{"formula": "titanium (Ti)", "sg": "#166", "case": "uniaxial [1-100] strain of +0.8%", "xc": "PET-OMAD-S (machine-learned potential)", "energy relative to the unstrained structure [meV/atom]": 0.248, "uniaxial stress (+ tensile, − compressive) [GPa]": 0.581}
{"formula": "AlBN2", "sg": "#156", "case": "under biaxial strain of +1.5% in the (0001) plane, other dimensions fixed", "xc": "LDA", "energy relative to the unstrained structure [meV/atom]": 6.824, "average in-plane stress (tensile positive) [GPa]": 8.832}
{"formula": "Ba5In", "sg": "#123", "case": "uniaxial [100] strain of +1%", "xc": "PET-OMat-S (machine-learned potential)", "energy relative to the unstrained structure [meV/atom]": 0.317, "uniaxial stress (+ tensile, − compressive) [GPa]": 0.177}
{"formula": "Pb4Sn3S7", "sg": "#44", "case": "-4.5% strain along the [100] axis, no transverse cell relaxation", "xc": "PET-OMat-S (machine-learned potential)", "energy relative to the unstrained structure [meV/atom]": 15.40, "uniaxial stress (+ tensile, − compressive) [GPa]": -4.294}
{"formula": "MgPd3Cu2", "sg": "#164", "case": "(10-10) in-plane biaxial strain of +3%", "xc": "r2SCAN", "energy relative to the unstrained structure [meV/atom]": 16.30, "average in-plane stress (tensile positive) [GPa]": 5.999}
{"formula": "Cu2GaAlS4", "sg": "I-4", "case": "+3% uniaxial strain along [110]", "xc": "SevenNet-0+D3(BJ) (machine-learned potential)", "energy relative to the unstrained structure [meV/atom]": 3.970, "uniaxial stress (+ tensile, − compressive) [GPa]": 2.349}
{"formula": "AgAu3Hg4S4", "sg": "#2", "case": "(100) in-plane biaxial strain of -1.5%", "xc": "r2SCAN", "energy relative to the unstrained structure [meV/atom]": 2.180, "average in-plane stress (tensile positive) [GPa]": -0.909}
{"formula": "Sr5CaO6", "sg": "C2/m", "case": "-2% biaxial strain in the (010) plane", "xc": "r2SCAN", "energy relative to the unstrained structure [meV/atom]": 8.965, "average in-plane stress (tensile positive) [GPa]": -4.214}
{"formula": "Nb3MoRu2", "sg": "P4/mmm", "case": "+2% biaxial strain in the (001) plane", "xc": "r2SCAN", "energy relative to the unstrained structure [meV/atom]": 16.11, "average in-plane stress (tensile positive) [GPa]": 8.157}
{"formula": "CoPt3Al12", "sg": "#123", "case": "(001) in-plane biaxial strain of -1.5%", "xc": "PET-MAD-S 1.6 (machine-learned potential)", "energy relative to the unstrained structure [meV/atom]": 5.038, "average in-plane stress (tensile positive) [GPa]": -3.896}
{"formula": "trichromium silicide (Cr3Si)", "sg": "#223", "case": "(001) in-plane biaxial strain of +1%", "xc": "r2SCAN", "remark": "doubtful", "energy relative to the unstrained structure [meV/atom]": 4.002}
{"formula": "magnesium hexafluorotitanate (MgTiF6)", "sg": "#163", "case": "uniaxial [0001] strain of +3%", "xc": "PET-MAD-S 1.6 (machine-learned potential)", "energy relative to the unstrained structure [meV/atom]": 3.352, "uniaxial stress (+ tensile, − compressive) [GPa]": 3.001}
{"formula": "chalcopyrite zinc germanium arsenide", "sg": "#122", "case": "(100) in-plane biaxial strain of +3%", "xc": "PBEsol", "energy relative to the unstrained structure [meV/atom]": 11.53, "average in-plane stress (tensile positive) [GPa]": 2.823}
{"formula": "Cu7Ag", "sg": "#187", "case": "under biaxial strain of +1.5% in the (10-10) plane, other dimensions fixed", "xc": "MACE-MPA-0 (machine-learned potential)", "energy relative to the unstrained structure [meV/atom]": 4.679, "average in-plane stress (tensile positive) [GPa]": 3.728}
{"formula": "NbW2Mo4", "sg": "#12", "case": "+1.6% strain along the [001] axis, no transverse cell relaxation", "xc": "r2SCAN", "remark": "doubtful", "energy relative to the unstrained structure [meV/atom]": 4.866}
{"formula": "Co9ZnGa2", "sg": "#123", "case": "under biaxial strain of -4.5% in the (001) plane, other dimensions fixed", "xc": "CHGNet 0.3.0 (machine-learned potential)", "energy relative to the unstrained structure [meV/atom]": 53.38, "average in-plane stress (tensile positive) [GPa]": -20.08}
{"formula": "FeSi5", "sg": "I4/mcm", "case": "-2% biaxial strain in the (001) plane", "xc": "CHGNet 0.3.0 (machine-learned potential)", "energy relative to the unstrained structure [meV/atom]": 5.052, "average in-plane stress (tensile positive) [GPa]": -3.070}
{"formula": "CrRuFe2", "sg": "#123", "case": "+2.4% strain along the [110] axis, no transverse cell relaxation", "xc": "SevenNet-l3i5 (machine-learned potential)", "energy relative to the unstrained structure [meV/atom]": 8.388, "uniaxial stress (+ tensile, − compressive) [GPa]": 9.053}
{"formula": "Co3Pt", "sg": "I4/mmm", "case": "-1.5% uniaxial strain along [001]", "xc": "MACE-MPA-0 (machine-learned potential)", "energy relative to the unstrained structure [meV/atom]": 2.019, "uniaxial stress (+ tensile, − compressive) [GPa]": -3.510}
{"formula": "C4H9NO4Se", "sg": "#7", "case": "(001) in-plane biaxial strain of +1.6%", "xc": "PET-OMat-S+D3(BJ) (machine-learned potential)", "energy relative to the unstrained structure [meV/atom]": 0.354, "average in-plane stress (tensile positive) [GPa]": 0.377}
{"formula": "Sc2ZnSb4", "sg": "#115", "case": "(001) in-plane biaxial strain of +1.6%", "xc": "vdW-DF2", "remark": "doubtful", "energy relative to the unstrained structure [meV/atom]": 2.877}
{"formula": "Mg5NiIn", "sg": "#123", "case": "(001) in-plane biaxial strain of -0.75%", "xc": "PET-OMat-S (machine-learned potential)", "energy relative to the unstrained structure [meV/atom]": 0.513, "average in-plane stress (tensile positive) [GPa]": -0.518}
{"formula": "Rb3SbF6", "sg": "#146", "case": "(0001) in-plane biaxial strain of -1%", "xc": "PBEsol", "energy relative to the unstrained structure [meV/atom]": 0.932, "average in-plane stress (tensile positive) [GPa]": -0.565}
{"formula": "Ba2SrY3Ag3Sn3", "sg": "#44", "case": "under biaxial strain of +2% in the (100) plane, other dimensions fixed", "xc": "SevenNet-l3i5 (machine-learned potential)", "energy relative to the unstrained structure [meV/atom]": 4.793, "average in-plane stress (tensile positive) [GPa]": 1.190}